| Compound | Space group | Functional | Remark | ΔEf [eV atom⁻¹] |
|---|---|---|---|---|
| NbMoTi2Si4 (niobium molybdenum titanium silicide) | Pmm2 | PET-MAD-S 1.6 (machine-learned potential) | doubtful: it relaxed to a cell whose proportions differ from the given one's by over 8% | -0.37 |